1. the reaction SiH(CH3)3* → Si(CH3)3* + H* on Mo(110) precovered with 7.1 CH3 per nm², 1.12 nm² cell: harmonic transition-state theory on rev-vdW-DF2 (remark: this method missed its lab check on clean surfaces' barriers; any barrier to entering the layer is left out; may be too fast, as any rise to the separated fragments isn't counted) log10 of the unblocked reaction probability per gas-surface encounter at 300 °C (no blocking by the layer) -6.2
2. surface reaction CH₃CH(CH₃)OH(ads) → CH₃C(CH₃)OH(ads) + H(ads) on Cp-covered Ru(0001) (1.9 Cp nm⁻²), simulation cell of 1.59 nm² in the surface plane: harmonic transition-state theory on rev-vdW-DF2 (remark: this method missed its lab check on clean surfaces' barriers; any barrier to entering the layer is left out; may be too fast, as any rise to the separated fragments isn't counted) log10 of the unblocked reaction probability per gas-surface encounter at 300 °C (no blocking by the layer) -5.6
3. reaction Ir(EtCp)(CO)2* → Ir(cyclo[C(CHCH3)CHCHCHCH])(CO)2* + H* on Ir(111) precovered with 5.6 CO per nm², simulation cell of 1.61 nm² in the surface plane: harmonic transition-state theory on r²SCAN+rVV10//rev-vdW-DF2 (remark: the same calculation in rev-vdW-DF2 missed its lab check on clean surfaces' barriers; any barrier to entering the layer is left out; may be too fast, as any rise to the separated fragments isn't counted) log10 of the unblocked reaction probability per gas-surface encounter at 300 °C (no blocking by the layer) 0.0